[DFT (PBEsol)] tetragonal CrN (I4/mmm), +1.2% [100]/[001] shear strain (remark: doubtful): average DOS within approximately ±0.4 eV of the Fermi level = 0.652 states/eV per atom
[TPSS] α-Nb2C (Pnma), uniaxially strained by -0.8% along [010]: average DOS within approximately ±0.4 eV of the Fermi level = 0.409 states/eV per atom
[DFT-LDA] W3Mo5N8 (Pmm2), Pmm2 order with 31% unlike pairs: average DOS within approximately ±0.4 eV of the Fermi level = 0.365 states/eV per atom, E − E(Pm ordering) = -36.67 meV per atom
[LAK] orthorhombic ZrTaC2 (Pmm2), biaxial ε_∥ = -0.75%, (001) plane: average DOS within approximately ±0.4 eV of the Fermi level = 0.244 states/eV per atom
[DFT (PBE)] rhombohedral Li3RuNi3O8 (R-3m): average DOS within approximately ±0.4 eV of the Fermi level = 0.562 states/eV per atom, near-E_F spin polarization = 28.01 %, largest local magnetic moment (spin contribution) = 0.876 μ_B
[DFT (r2SCAN)] orthorhombic VAsBr (Cmmm): average DOS within approximately ±0.4 eV of the Fermi level = 0.474 states/eV per atom, near-E_F spin polarization = 10.38 %
[DFT (PBEsol)] orthorhombic ordered NiSi0.25Ge0.75 (Pmn21), uniaxially strained by +2% along [001]: average DOS within approximately ±0.4 eV of the Fermi level = 0.299 states/eV per atom
[AM05] orthorhombic Pt2NiAg2Cu7 (Pmm2), biaxial ε_∥ = +2%, (001) plane: average DOS within approximately ±0.4 eV of the Fermi level = 0.454 states/eV per atom
[DFT (PBEsol)] TaNbO4 (Pmmm), +1.2% uniaxial strain along [010]: average DOS within approximately ±0.4 eV of the Fermi level = 0.410 states/eV per atom, tension-positive uniaxial stress = 5.533 GPa
[DFT (PBE)] orthorhombic ordered Nb0.5Ta0.5VO4 (Pmmm): average DOS within approximately ±0.4 eV of the Fermi level = 0.519 states/eV per atom, near-E_F spin polarization = 69.68 %, largest local magnetic moment (spin contribution) = 1.584 μ_B
[DFT (r2SCAN)] monoclinic Ni3GeSi2 (Pm), uniaxially strained by +2% along [001]: average DOS within approximately ±0.4 eV of the Fermi level = 0.291 states/eV per atom
[LDA (VWN)] Ru3WO8 (R-3), +2.4% biaxial strain in the (0001) plane: average DOS within approximately ±0.4 eV of the Fermi level = 0.656 states/eV per atom
[DFT (PBE)] Fe2IrPd (P4/mmm), +1.6% biaxial strain in the (001) plane, other dimensions held (remark: doubtful: the average over energy may be far from the value at the Fermi level itself, and can even change the other way): average DOS within approximately ±0.4 eV of the Fermi level = 0.818 states/eV per atom
[DFT (PBE)] orthorhombic NbWCN (Fdd2): average DOS within approximately ±0.4 eV of the Fermi level = 0.133 states/eV per atom
[DFT (r2SCAN)] monoclinic Hf3ScTi4Si8 (Pm), biaxial ε_∥ = +2.4%, (001) plane: average DOS within approximately ±0.4 eV of the Fermi level = 0.390 states/eV per atom
[LAK] tetragonal In6GaP5As2 (I4mm): average DOS within approximately ±0.4 eV of the Fermi level = 0.383 states/eV per atom
[DFT (PBEsol)] monoclinic ZrMoO4 (P21): average DOS within approximately ±0.4 eV of the Fermi level = 0.405 states/eV per atom
[PBE+D3(BJ)] trigonal Nb2Pt3SSe9 (P3m1): average DOS within approximately ±0.4 eV of the Fermi level = 0.413 states/eV per atom
[rev-vdW-DF2] TaSi5C6 (R3) (remark: doubtful): average DOS within approximately ±0.4 eV of the Fermi level = 0.218 states/eV per atom
[DFT (PBE)] trigonal Pb3Si5C4 (P3m1), lattice parameters set to Sn3Si5C4 values: average DOS within approximately ±0.4 eV of the Fermi level = 0.198 states/eV per atom
[DFT (r2SCAN)] trigonal Au2In6Bi (P-3m1): average DOS within approximately ±0.4 eV of the Fermi level = 0.360 states/eV per atom
[DFT (PBEsol)] orthorhombic SrHfBi2Sb2 (Aem2), biaxial ε_∥ = +1.5%, (100) plane: average DOS within approximately ±0.4 eV of the Fermi level = 0.539 states/eV per atom, mean in-plane stress (negative in compression) = 1.548 GPa
[r2SCAN+D4] monoclinic InBeN (P21/c), lattice parameters set to LiBeN values: average DOS within approximately ±0.4 eV of the Fermi level = 0.123 states/eV per atom
[rev-vdW-DF2] trigonal ordered CuS0.5Se0.5 (P3m1), uniaxially strained by -0.5% along [11-20]: average DOS within approximately ±0.4 eV of the Fermi level = 0.331 states/eV per atom, E_strain = 0.108 meV per atom, tension-positive uniaxial stress = -0.328 GPa
[revPBE] hexagonal W6ZnSiSe6 (P-6), pressurized to 3 GPa: average DOS within approximately ±0.4 eV of the Fermi level = 0.292 states/eV per atom
[GFN1-xTB (tight binding)] W3TiS2Se6 (Pm): average DOS within approximately ±0.4 eV of the Fermi level = 0.416 states/eV per atom
[DFT (PBE)] hexagonal Ca3TiCP2 (P-6m2), lattice parameters set to Ca3TiCAs2 values: average DOS within approximately ±0.4 eV of the Fermi level = 0.604 states/eV per atom, largest local magnetic moment (spin contribution) = 0.510 μ_B
[DFT (r2SCAN)] monoclinic Ta2W3Ge5Si5 (Cm), uniaxially strained by -2.4% along [010]: average DOS within approximately ±0.4 eV of the Fermi level = 0.234 states/eV per atom
[DFT (PBE)] rhombohedral B7N4P3 (R3m), biaxial ε_∥ = +0.75%, (0001) plane: average DOS within approximately ±0.4 eV of the Fermi level = 0.033 states/eV per atom
[RPBE] monoclinic NbWTi2O8 (P2/m), biaxial ε_∥ = -1%, (010) plane: average DOS within approximately ±0.4 eV of the Fermi level = 0.512 states/eV per atom
[DFT (r2SCAN)] monoclinic ordered Zr0.25Ti0.75WSi2 (Pm), uniaxially strained by -1.5% along [100] (remark: doubtful: the run may have ended in a false, metastable or unconverged electronic or spin state): average DOS within approximately ±0.4 eV of the Fermi level = 0.541 states/eV per atom, largest local magnetic moment (spin contribution) = 0.000 μ_B
[rVV10] monoclinic ordered W0.5Mo0.5Te2 (Pm), +4.5% [010]/[001] shear strain: average DOS within approximately ±0.4 eV of the Fermi level = 0.332 states/eV per atom, E_strain = 3.359 meV per atom, shear stress = 0.835 GPa